Compound; Case; Theory; Remark; IR intensity per cell with the field normal to the surface [km/mol]
amorphous SiO₂ with 4.1 OH/nm²; band of the wag of CH2 bonded to two C (one mode per cell) at the reacting site after the step O-H* + O-Si(nPr)Cl2* → (O)2Si(nPr)Cl* + HCl (earlier: Si(nPr)Cl3 binds at O-H and loses Cl as HCl), 1.5 nm² supercell; rev-vdW-DF2; "not checked against measurements; one small patch, and a learned potential made the glass; the product may have lower forms"; 1.2